r²SCAN+rVV10 gives the reaction [C2H3O2]* + Hf(MeCp)2Me(OMe) → Me* + [C2H3O2]Hf(MeCp)2(OMe) (Hf(MeCp)2Me(OMe) = methoxo(methyl)bis(methylcyclopentadienyl)hafnium) at a full inhibitor layer of acetic acid (bound by AcOH + NH2* → C2H3O2* + NH3; 4.3 per nm²), less one molecule per cell, on amorphous Si3N4 with 4.3 NH2 and 4.3 NH per nm² (1.16 nm² cell) (remark: an unconfirmed saddle; one patch of a glass that a learned potential made; the slab has a lower form) a reacting Hf-O distance at the transition state of 4.08 Å, a reacting C-Si distance at the transition state of 2.36 Å, a reacting Hf-C distance at the transition state of 2.51 Å and a reacting O-Si distance at the transition state of 1.77 Å.

r²SCAN+rVV10 gives the reaction [C2H3O2]* + Hf(MeCp)2Me(OMe) → Me* + [C2H3O2]Hf(MeCp)2(OMe) (Hf(MeCp)2Me(OMe) = methoxo(methyl)bis(methylcyclopentadienyl)hafnium) at a full inhibitor layer of acetic acid (bound by AcOH + OH* → C2H3O2* + H2O; 3.4 per nm²) on a-SiO2 (4.1 OH/nm²) (1.45 nm² cell) (remark: an unconfirmed saddle; one patch of a glass that a learned potential made; the slab has a lower form) a reacting Hf-O distance at the transition state of 3.77 Å, a reacting C-Si distance at the transition state of 2.41 Å, a reacting Hf-C distance at the transition state of 2.41 Å and a reacting O-Si distance at the transition state of 1.69 Å.

r²SCAN+rVV10 gives the reaction [C7H5O]* + HfCl4 → Cl* + [C7H5O]HfCl3* at a full inhibitor layer of benzaldehyde (bound by benzaldehyde → C7H5O* + ½ H2; 2.5 per nm²) on clean ruthenium (0001) surface (1.57 nm² cell) (remark: an unconfirmed saddle) a reacting Hf-O distance at the transition state of 2.09 Å, a reacting Hf-Cl distance at the transition state of 2.61 Å and a reacting Cl-Ru distance at the transition state of 2.91 Å.